Simulation summary

an intermediate of the gas-phase ligand exchange WHCl4 + BH3 → WH2Cl3 + BH2Cl, doublet, with both the old and the new bonds, off the path by PW6B95-D3(BJ)//ωB97X-D3(BJ) (ωB97X-V for some structures) (remark: not checked against measurements; strong spin-orbit coupling is left out) -> relative enthalpy at 298 K (vs. separated reactants) -93.1 kJ/mol
intermediate formed when Si₂H₆ oxidatively adds to Ru(CH₂CHCH₂)₂ in the gas phase to afford Ru(CH₂CHCH₂)₂(SiH₃)₂, singlet, with both the old and the new bonds by ωB97M-V//ωB97X-D3(BJ) (remark: not checked against measurements) -> relative enthalpy at 298 K (vs. separated reactants) -172.1 kJ/mol
intermediate of the gas-phase ligand exchange Co(tmeda)Cl2 + AlH(CH3)2 → CoH(tmeda)Cl + Al(CH3)2Cl, quartet, with both the old and the new bonds; tmeda: tetramethylethylenediamine by ωB97M-V//ωB97X-D3(BJ) (remark: not checked against measurements) -> relative enthalpy at 298 K (vs. separated reactants) -118.4 kJ/mol
reactant complex of the gas-phase ligand exchange CoCp2 + Al(CH3)3 → Co(CH3)Cp + Al(CH3)2Cp, doublet by r2SCAN-D4//ωB97X-D3(BJ) (remark: not checked against measurements) -> relative enthalpy at 298 K (vs. separated reactants) -43.8 kJ/mol
prereaction complex for the ligand exchange RuF₅(g) + SiH₃N(CH₃)₂(g) → Ru(N(CH₃)₂)F₄(g) + SiH₃F(g), quartet by ωB97M-V//ωB97X-D3(BJ) (remark: not checked against measurements) -> relative enthalpy at 298 K (vs. separated reactants) -225.2 kJ/mol
reactant complex of the gas-phase abstraction Pt(MeCp)(CH3)3 + F → Pt(MeCp)(CH2)(CH3)2 + HF, doublet by PBE0-D3(BJ)//ωB97X-D3(BJ) (remark: not checked against measurements) -> relative enthalpy at 298 K (vs. separated reactants) -181.8 kJ/mol
reactant adduct in the vapor-phase protolysis step MoCl₃F₂ + HF → MoCl₂F₃ + HCl, doublet by r2SCAN-D4//ωB97X-D3(BJ) (remark: not checked against measurements) -> relative enthalpy at 298 K (vs. separated reactants) -40.8 kJ/mol
the reactant complex of the gas-phase protolysis SiBr2(NH2)2 + NH3 → SiBr(NH2)3 + HBr, singlet by PBE0-D3(BJ)//ωB97X-D3(BJ) (remark: not checked against measurements) -> relative enthalpy at 298 K (vs. separated reactants) -27.3 kJ/mol
product complex of the gas-phase ligand exchange Co(tmeda)Cl2 + SiH(CH3)3 → CoH(tmeda)Cl + SiCl(CH3)3, quartet; tmeda: tetramethylethylenediamine by PW6B95-D3(BJ)//ωB97X-D3(BJ) (remark: not checked against measurements) -> relative enthalpy at 298 K (vs. separated reactants) 44.4 kJ/mol
intermediate in the gas-phase exchange of ligands between ReCl₅ and BH₃ to give ReHCl₄ and BH₂Cl, triplet, with both the old and the new bonds by ωB97M-V//ωB97X-D3(BJ) (remark: not checked against measurements; strong spin-orbit coupling is left out) -> relative enthalpy at 298 K (vs. separated reactants) -79.8 kJ/mol
the reactant complex of the gas-phase reaction Hf(CH3)2Cp2 + HOSiH2OSiH2OH → Hf(OSiH2OSiH2OH)(CH3)2Cp + CpH, singlet; path: direct proton transfer from the second OH; second reactant: a molecular model of a pair of neighbouring silanols; surface modeled: silica by r2SCAN-D4//ωB97X-D3(BJ) (remark: not checked against measurements) -> relative enthalpy at 298 K (vs. separated reactants) -27.7 kJ/mol
the product complex of the gas-phase ligand exchange HfI4 + GeH4 → HfHI3 + GeH3I, singlet by PBE0-D3(BJ)//ωB97X-D3(BJ) (remark: not checked against measurements) -> relative enthalpy at 298 K (vs. separated reactants) 84.0 kJ/mol